Simulation summary

crystal, system, theory, remark, log10 of the rate constant in s⁻¹ for reaction from the adsorbed state at 25 °C, log10 of the rate constant in s⁻¹ for reaction from the adsorbed state at 250 °C, log10 of the rate constant in s⁻¹ for reaction from the adsorbed state at 600 °C
α-cristobalite SiO2(101) slab terminated with Cl at an areal density of 4.9 nm⁻², "etch step (*O)3SiCl + HF(g) + HF(g) → (*O)2SiClF + *OH + HF(g) (HF breaking the Si-O back bond, with a second HF as the proton's relay), 1.63 nm² surface cell", transition-state theory on rev-vdW-DF2//r²SCAN+rVV10, r2SCAN+rVV10 missed its lab check on barriers; the products lie above the transition state, -6.0, 1.5, 5.5